DFT results

At the r2SCAN meta-GGA level, Al segregant at the Σ11 (113)[1-10] STGB in fcc Cu (on the Cu site under the strongest compression, 1 solute/0.85 nm²) (remark: this method missed its lab check) shows an energy change on moving the solute from a substitutional site in bulk Cu to the segregation site of 0.01 eV.